Calculated properties

compound, symmetry, system, theory, remark, result
Ga/Sb co-substituted anatase TiO₂ with 4 Ga and 4 Sb on the Ti sublattice per 8 f.u., -, "lowest-energy config. found, stress = 0, SG P2/c, ideal anatase axes, a ≤ b", PBEsol, the same calculation in r2SCAN+rVV10 missed its lab check, soft TO mode frequency for E ∥ a 224 cm^-1; polar soft-mode frequency ω_SM along b 224 cm^-1; soft TO mode frequency for E ∥ c 441 cm^-1; fraction of the a-axis ionic permittivity due to the soft mode 0.25; fractional soft-mode contribution to ε_ion along b 0.25; proportion of the ionic dielectric response along c arising from the soft phonon 0.72
Ir(C₂H₄)(acac) on Ir(211), -, acac: acetylacetonate, r2SCAN+rVV10//rev-vdW-DF2, the same calculation in rev-vdW-DF2 missed its lab check, formation energy w.r.t. Ir(s) + CH₄(g) + H₂O(g) + H₂(g) 4.90 eV
monoclinic ZrO₂, -, "migration of the Cl_{O}–v_{O} pair, path: the lowest for long-range travel within one plane, charge +1", PBEsol, not checked against measurements, activation barrier for hopping 2.19 eV
N on O's site in amorphous Ga-Zn oxide (Ga:Zn = 5:1), -, "at an O site originally bonded to Ga at 1.87 Å, Ga at 1.93 Å, Ga at 1.95 Å", HSE06 (relaxed in HSE06), "a learned potential made the glass; not checked against measurements, and a related check on crystals missed; one site in one model", "ΔE_rxn of O vacancy filling (½N₂ reference, charge 0 → -1, E_F = E_C, negative when favored) -0.88 eV; ΔE_rxn of O vacancy filling (½N₂ reference, charge +2 → -1, E_F = E_C, negative when favored) -1.70 eV"
NH₂-functionalized (101) face of α-cristobalite SiO₂ (4.9 groups/nm²), -, "band of the twist of CH2 bonded to C and N (3 modes per cell) at the reacting site after the step N-H* + Hf(NEtMe)4 → N-Hf(NEtMe)3* + HNEtMe, A_cell = 1.6 nm²", rev-vdW-DF2, not checked against measurements; one of several forms of this termination; the product may have lower forms, infrared intensity per cell for polarization perpendicular to the surface 15 km/mol
a-InGaZnO₄, -, "In atom (with a share of the trapped electrons; neighbours O at 2.14, 2.20, 2.30 and 2.36 Å; nearest metal In at 2.93 Å; 2.85 Å from the defect) at interstitial H (charge -1; as a hydroxyl; nearest metals Ga at 2.5 Å, In at 2.7 Å, In at 2.9 Å, In at 2.9 Å and Zn at 3.0 Å)", HSE06 ΔSCF on r2SCAN geometries, "not checked against measurements; a learned potential made the glass; it may ionize in a larger cell; metals trap two of the electrons, and in HSE06 such forms are almost never as stable as charge +1; includes a lasting rearrangement of the glass; without the cell's charged background, about 0.2 eV higher per unit of positive charge", ΔE_B(In 3d) with respect to the pristine-film In average -0.86 eV
single Ni atom on suspended single-layer 1T-PtSe₂ with one V_Se in the top face, -, -, rev-vdW-DF2 on r2SCAN+rVV10 geometries, not checked against measurements, top-to-bottom penetration barrier (E_b) from the as-landed adsorbed state 1.28 eV
beta-Si3N4, P63/m, "N on Si's site, charge +2, spin 1/2, about Cs symmetry, nucleus: N with 2 Si at 1.72 Å, with the most spin", DD-PBE0 on HSE06 geometries, -, a_iso(¹⁴N) 23.7 MHz; ¹⁴N dipolar HFCC A_dip (A∥ = A_iso + 2A_dip) 37.6 MHz; quadrupolar coupling constant C_Q for nitrogen-14 5.25 MHz; N↑ − N↓ in the atom's Voronoi cell 0.789 electrons
the gas-phase dissociative electron attachment e⁻ + AlMeF2 → AlMeF + F⁻, -, -, ωB97M-V//ωB97X-D3(BJ), not checked against measurements, 0 K thermochemical threshold energy 3.50 eV
"bare cubic TaN(100), distorted", -, "etch step HCl(g) → Cl (on 1 Ta) + H (on 1 N) (HCl splitting its H-Cl bond, starting over Ta and N), A = 1.54 nm² per surface cell", r2SCAN+rVV10, not checked against measurements; its electronic state is in doubt; the ideal slab's distortion is peculiar to this cell, E(product) − E(separated reactants) -2.28 eV
amorphous InGaZnO_x (In/Ga/Zn molar ratio 3/1/1), -, hydroxyl's O at interstitial H (charge +1), r2SCAN ΔSCF, a learned potential made the glass; some sites include a lasting rearrangement of the glass, 1σ scatter in ΔE_B(O 1s) over 16 sites 0.41 eV
the reaction CH2OH* → HCHO* + H* on Si-terminated CoSi2(111), -, -, RPBE//rev-vdW-DF2, not checked against measurements, reaction energy for separately adsorbed reactants and products -0.15 eV
cubic Y2O3, Ia-3, "N on O's site, charge +3, spin 1, about C1 symmetry, nucleus: Y with 5 O at 2.15 to 2.38 Å and 1 N at 2.45 Å, 2.45 Å from the atom with the most spin", r2SCAN on HSE06 geometries, this charge is never the stable one; the isotropic part lacks core polarization, ⁸⁹Y isotropic hyperfine coupling constant 3.79 MHz; ⁸⁹Y dipolar hyperfine coupling constant T (A∥ = A_iso + 2T) -2.34 MHz
ZnO (P63mc) with Y on 6.25% of the Zn sites (2.6×10²¹ cm⁻³), -, "periodic array of neutral dopants, at the undoped r2SCAN lattice, no spin-orbit coupling", LAK on r2SCAN geometries, not checked against measurements, "Fermi level referenced to the CBM in the charged, jellium-compensated undoped cell with as many conduction electrons 1.746 eV"
gas-phase dissociation Fe(CO)4(CNMe)⁻ (in loosely held pieces) → Fe(CO)3(CNMe)⁻ + CO, -, CNMe: methyl isocyanide, ωB97M-V//ωB97X-D3(BJ), not checked against measurements; the double hybrid and the other functionals disagree, dissociation energy (T = 0 K) 0.76 eV
diamond cubic Si, -, "arsenic on a lattice site adjacent to interstitial carbon, net charge +1 e", r²SCAN, such values missed their lab check; one k-point can split like atoms by about 0.3 eV; the frozen core may make Si's shifts 10 to 20% too large, "Si 2p binding energy shift relative to defect-free bulk in the initial-state approximation (single atom 3.3 Å from the defect centre) 0.11 eV; Si 2p binding energy shift relative to defect-free bulk in the initial-state approximation (single atom 3.4 Å from the defect centre) 0.49 eV; Si 2p binding energy shift relative to defect-free bulk in the initial-state approximation (single atom 3.6 Å from the defect centre) 0.44 eV; initial-state ΔE_B(Si 2p), defective minus perfect crystal, for a single atom 3.8 Å from the defect centre (lower signed value of 2 site types there) 0.17 eV; Si 2p BE(defective) − BE(pristine), initial state only, single atom, higher-valued of 2 kinds of site at 3.8 Å from the defect centre 0.65 eV; Si 2p binding energy shift relative to defect-free bulk in the initial-state approximation (single atom 3.9 Å from the defect centre) 0.20 eV"
GaF₃(011̄2) at its fivefold site, -, "reaction Ga(OCH3)2* + F* + Si(CH3)3(OCH3)(g) → Ga(OCH3)3* + SiF(CH3)3(g) at a top Ga atom (originally bonded to 5 F), A = 2.01 nm² per surface cell", RPBE//r2SCAN+rVV10, not checked against measurements; a state may be metastable, reaction energy for uptake of the ligand 0.46 eV
"substrate-free HfO₂ film 6 cation layers thick, cut parallel to the (110) plane of the tetragonal P42/nmc crystal", -, "hkl in the 3.6 × 3.6 × 5.2 Å cell setting, 1 NH₃/26 Å² adsorbed on each face", r2SCAN+rVV10, "not checked against measurements; the film left that phase as it relaxed, and what it became depends on the search", average bond length d_avg between surface NH₂ and its 2 coordinating cations 2.24 Å; mean QTAIM charge of surface NH₂ with 2 nearest-neighbour cations -0.58 e; average bond length of 2-fold coordinated surface O 2.00 Å; mean Bader charge q_B of μ_2-O at the surface -1.26 e; average bond length of 3-fold coordinated surface O 2.10 Å; mean Bader charge q_B of μ_3-O at the surface -1.32 e
dissociation of SiIN(C(CH₃)(NCH₃))(CH₃)* into Me-amd* and SiI* on Ni/Si-terminated NiSi(111), -, "Me-amd: N,N'-dimethylacetamidinate", r2SCAN+rVV10//rev-vdW-DF2, "the same calculation in rev-vdW-DF2 missed its lab check; the surface itself rearranges; a lower path, on which other bonds change too, may exist", reaction barrier measured from the adsorbed reactant 0.46 eV
Re, No. 194, γ-line for a rigid shift of 1/3[1̄21̄0] on the (101̄0) plane, RPBE on r2SCAN geometries, not checked against measurements, γ_us (normal relaxation only) 913 mJ/m²
surface reaction SiH₂I₂* → SiHI₂* + H* on the Si-terminated IrSi(011) surface (axes b < a < c), -, -, r2SCAN+rVV10//rev-vdW-DF2, the same calculation in rev-vdW-DF2 missed its lab check; it probably has a faster way to split, reaction barrier measured from the adsorbed reactant 0.02 eV; E_TS relative to the gas-phase reactant -0.83 eV
polar orthorhombic (Pca21) HfO2 with Dy on 6.25% of the cation sites and compensating vacancies on 1.56% of the O sites, -, "stress-free, one quasi-random Hf30Dy2O63 cell, single domain, axis 1 the long one and 3 along the polarization as counted from fluorite", r2SCAN+rVV10, not checked against measurements, C44 92 GPa; C55 86 GPa; C66 125 GPa
an isolated pair of neutral O and Cr atoms, -, "lowest electronic state found, relative to the separate atoms", scalar-relativistic CCSD(T), not checked against measurements, interaction potential at an internuclear distance of 0.4 Å 816.2 eV; interaction potential at an internuclear distance of 0.45 Å 591.2 eV; interaction potential at an internuclear distance of 0.5 Å 426.6 eV; interaction potential at an internuclear distance of 0.6 Å 220.4 eV; interaction potential at an internuclear distance of 0.7 Å 116.5 eV; interaction potential at an internuclear distance of 0.8 Å 63.66 eV
In(NH₂)₂⁺ formation from gas-phase InCl(NH₂)₂ (e⁻ + InCl(NH₂)₂ → In(NH₂)₂⁺ + Cl + 2e⁻), -, -, r2SCAN-D4//ωB97X-D3(BJ), not checked against measurements, 0 K thermochemical threshold energy 10.73 eV
amorphous SiO₂ with an amorphous ZrO₂ overlayer, -, O atom (bonded to 4 Zr at 2.05 to 2.57 Å; 4.8 Å into the amorphous ZrO2 from the interface) in a stack, r2SCAN ΔSCF on HSE06 geometries, atoms' shifts narrowly missed their lab check; one small model of the interface, O 1s binding energy shift relative to the average inside the amorphous ZrO₂ -0.02 eV
isolated Co⁰–Ru⁰ atom pair, -, "most stable electronic state found, E = 0 for the dissociated atoms", scalar-relativistic r2SCAN, not checked against measurements, interaction potential at an internuclear distance of 0.3 Å 7663.3 eV; interaction potential at an internuclear distance of 0.35 Å 5142.6 eV; interaction potential at an internuclear distance of 0.4 Å 3570.4 eV; interaction potential at an internuclear distance of 0.45 Å 2545.2 eV; interaction potential at an internuclear distance of 0.5 Å 1865.8 eV; interaction potential at an internuclear distance of 0.6 Å 1007.7 eV
"CsCl-type IrAl(110) with 7.9 N atoms per nm², deposited at random and annealed", -, "mean of 2 samples, 101 Å² surface cell", PBEsol + SOC + Boltzmann transport, the same calculation in r2SCAN missed its lab check on pure metals; a wider cell would probably scatter more, "drift-momentum loss fraction 1 − p on electron scattering (specular = 0) 0.480; dρ/d(1/t) per surface in the thick-film limit, averaged over transport directions 20.82 μΩ cm nm; dρ/d(1/t) per surface in the thick-film limit, J ∥ [001] 19.10 μΩ cm nm; dρ/d(1/t) per surface in the thick-film limit, J ∥ [11̄0] 22.45 μΩ cm nm"
K interstitial in a-SiOCN with 11% H, -, "+1 charge state, Fermi level at the middle of the gap, averaged over supercells using the most stable site in each", PBEsol on r2SCAN geometries, not checked against measurements; the glass is a bond-switching model, solution energy with bulk potassium as the reference state -1.61 eV; E_sol (ref. free K atom) -2.54 eV
gaseous SiH(NMe2), -, name: (dimethylamido)hydridosilicon, CCSD(T)//ωB97X-D3(BJ), not checked against measurements, vertical ionisation energy (VIE) 8.44 eV; adiabatic ionisation potential (AIP) 8.08 eV
"WCl₅ + Si₂H₆ → W(SiH₃)Cl₄ + SiH₃Cl (silylation, gas phase)", -, -, ωB97X-D3(BJ), -, "internuclear separation of the reacting W–Cl bond in the first reactant 2.30 Å; W-Cl Mayer BO (reacting bond, reactant 1) 1.10; atomic charge of W in the first reactant from Hirshfeld population analysis 0.51 e; length of the Si-Si bond of the second reactant that undergoes reaction 2.33 Å; MBO(Si–Si) for the reacting bond in the second reactant 0.95; Hirshfeld partial charge on Si at the reaction site of the second reactant 0.2 e"
gas-phase dissociative ionization e⁻ + WF5(NEt2) → WF4(NEt2) + F⁺ + 2 e⁻, -, -, B2GP-PLYP-D3(BJ)//ωB97X-D3(BJ), not checked against measurements, 0 K thermochemical threshold energy 21.89 eV
dissociative electron attachment to gas-phase CF₃OCF=CF₂ forming CF₃OCFCF⁻ + F, -, parent molecule: perfluoro(methyl vinyl ether), B2GP-PLYP-D3(BJ)//ωB97X-D3(BJ), not checked against measurements, 0 K thermochemical threshold energy 2.78 eV